At the HSE06 on r2SCAN geometries level, a Ga atom (neighbours O at 1.82, 1.87 and 1.89 Å; H at 1.58 Å; nearest metal Zn at 3.20 Å; 1.58 Å from the defect) at an O vacancy with one H 3.4 Å away (charge -1; as H on metal; the missing O was bonded to 1 In, 1 Ga and 2 Zn; the metals nearest to the vacant site are In at 1.4 Å, In at 2.1 Å, In at 2.1 Å, Zn at 3.0 Å and Ga at 3.4 Å) in a-InGaZnO (In:Ga:Zn = 4:2:3) (remark: such values missed their lab check; a learned potential made the glass; metals trap two of the electrons, and in HSE06 such forms are almost never as stable as charge +1) shows a ⁷¹Ga quadrupole coupling C_Q (eQV_zz/h) of 17.6 MHz and an electric field gradient asymmetry parameter of 0.67. At the rev-vdW-DF2 level, the band of the symmetric C-H stretch of CH2 bonded to C and O (one mode per cell) at the reacting site after the step O-H* + SiMe3(OEt) → O-SiMe2(OEt)* + CH4 on hydroxylated (101) face of α-cristobalite SiO2 with 4.9 OH nm⁻² present as single silanols (A_cell = 1.6 nm²) (remark: the product may have lower forms) shows an average interatomic distance in the bonds that stretch of 1.105 Å. According to r2SCAN on r2SCAN+rVV10 geometries, a C atom (bonded to 2 H and 2 C; one of 2 alike) of intact adsorbed (benzene)(1,3-cyclohexadiene)ruthenium on pristine Co(0001) (areal coverage of 1.19 per square nanometer) (remark: partly dissociated, with a bond stretched by over 18%) has a Bader charge on C in the ground state of 0.05 e. According to PBEsol on rescaled r2SCAN geometries, an interstitial B atom (B_i) in cubic vanadium monocarbide (VC) in Fm-3m (lowest-energy site, B coordinated by 4 C and 4 V, B from B2H6 with H2 as by-product) (remark: not checked against measurements; run without spin, though r2SCAN would give the crystal moments) has an energy of solution ΔE_sol (ZPE not included) of 1.64 eV and a dissolution energy with r2SCAN zero-point correction of 1.34 eV.